First-principles data

gaseous Ni(dmap)2, dmap: 1-dimethylamino-2-propoxide by ωB97X-D3(BJ) → electric dipole magnitude 0.41 D
gaseous InF3(NH2Me) by PBE0-D3(BJ) → dipole moment of the molecule, μ 6.44 D, energy of the highest-lying occupied molecular orbital -9.84 eV, calculated ΔE_HOMO-LUMO 8.08 eV, ZPVE 191.2 kJ/mol, standard entropy S° at 298 K 411 J/(mol K), harmonic vibrational frequency of the most intense IR band 592 cm^-1
gaseous GeCl2(NMe2), name: dichloro(dimethylamido)germanium by ωB97M-V without VV10//ωB97X-D3(BJ) → permanent dipole moment (PDM) 3.69 D
single gas-phase pair of neutral N and W atoms, sign convention: + for a positive W end, state: lowest found by scalar-relativistic r²SCAN → dipole moment at R = 1.1 Å -0.49 D, dipole moment at R = 1.2 Å 0.67 D, dipole moment at R = 1.3 Å 1.72 D, dipole moment at R = 1.4 Å 2.61 D, dipole moment at R = 1.5 Å 3.33 D
gaseous SiF2Br2, name: dibromodifluorosilane by ωB97M-V without VV10//ωB97X-D3(BJ) → permanent dipole moment (PDM) 0.87 D, rotationally averaged electronic polarisability in the static limit 9.51 Å3
single gas-phase pair of neutral Mg and Ag atoms, sign convention: + for a positive Ag end, state: lowest found by scalar-relativistic r²SCAN → dipole moment at R = 1.8 Å -0.50 D, dipole moment at R = 2 Å -0.58 D, dipole moment at R = 2.2 Å -0.69 D, dipole moment at R = 2.4 Å -0.85 D
single gas-phase pair of neutral Ca and Hg atoms, sign convention: + for a positive Hg end, state: lowest found by scalar-relativistic r²SCAN → dipole moment at R = 2.2 Å -1.78 D, dipole moment at R = 2.4 Å -2.07 D, dipole moment at R = 2.6 Å 1.35 D, dipole moment at R = 2.8 Å 1.00 D, dipole moment at R = 3 Å 0.69 D, dipole moment at R = 3.25 Å 0.37 D
an isolated pair of neutral Rb and Sr atoms, lowest electronic state found, positive if the Sr end is positive by scalar-relativistic r²SCAN → dipole moment at R = 0.7 Å -0.52 D, dipole moment at R = 0.8 Å -0.56 D, dipole moment at R = 0.9 Å -0.44 D, dipole moment at R = 1 Å -0.17 D, dipole moment at R = 1.1 Å -0.17 D, dipole moment at R = 1.2 Å -0.33 D
single gas-phase pair of neutral O and Xe atoms, sign convention: + for a positive Xe end, state: lowest found by scalar-relativistic r²SCAN → dipole moment at R = 1.8 Å 3.51 D, dipole moment at R = 2 Å 3.88 D, dipole moment at R = 2.2 Å 1.70 D, dipole moment at R = 2.4 Å 1.50 D, dipole moment at R = 2.6 Å 1.21 D, dipole moment at R = 2.8 Å 0.91 D
gaseous BCl3 by PBE0-D3(BJ) → dipole moment of the molecule, μ 0.00 D, energy of the highest-lying occupied molecular orbital -9.11 eV, calculated ΔE_HOMO-LUMO 7.33 eV, ZPVE 20.2 kJ/mol, standard entropy S° at 298 K 290 J/(mol K), harmonic vibrational frequency of the most intense IR band 973 cm^-1
gaseous V2F10, the dimer of VF5, from the crystal with space group Pnma, 8 formula units per primitive cell by rev-vdW-DF2 → magnitude of the molecular dipole 0.00 D
gaseous [VCl4]2 by PBE0-D3(BJ) (remark: a ground state's spin is unsure) → dipole moment of the molecule, μ 0.03 D, energy of the highest-lying occupied molecular orbital -8.09 eV, calculated ΔE_HOMO-LUMO 3.27 eV, ZPVE 30.8 kJ/mol, standard entropy S° at 298 K 579 J/(mol K), harmonic vibrational frequency of the most intense IR band 491 cm^-1
gaseous GeF4(NMe3), name: tetrafluoro(trimethylamine)germanium by ωB97M-V without VV10//ωB97X-D3(BJ) → permanent dipole moment (PDM) 7.03 D
gaseous Mo(SiH2Cl)Cp2Cl by ωB97X-D3(BJ) → electric dipole magnitude 5.59 D
gaseous Ru(dmbd)(CO)2, name: dicarbonyl(2,3-dimethylbutadiene)ruthenium by ωB97M-V without VV10//ωB97X-D3(BJ) → permanent dipole moment (PDM) 3.09 D
single gas-phase pair of neutral Sc and Tc atoms, sign convention: + for a positive Tc end, state: lowest found by scalar-relativistic r²SCAN → dipole moment at R = 0.25 Å 1.78 D, dipole moment at R = 0.3 Å 1.10 D, dipole moment at R = 0.35 Å -0.90 D, dipole moment at R = 0.4 Å -1.77 D, dipole moment at R = 0.45 Å -3.53 D, dipole moment at R = 0.5 Å -4.84 D